Task: estimate the r2SCAN with semicore states result for a Zn atom (bonded to 4 O at 1.93 to 2.09 Å) in InGaZnO4 in a low-density amorphous state at 5.24 g/cm³ (quenched sample no. 5, free of defects) (remark: such values missed their lab check; a learned potential made the glass).
Answer: quadrupole coupling C_Q of ⁶⁷Zn -24.6 MHz